DFT results

r2SCAN run on cubic RhNi₇ in #225 finished: interband contribution to ε_2 at 3 eV = 10, interband contribution to ε_2 at 5 eV = 4.6
r2SCAN run on tetragonal Ga₃ZnIr₄La₂ in #115 finished: interband contribution to ε_2 at 3 eV = 16, interband contribution to ε_2 at 5 eV = 7.0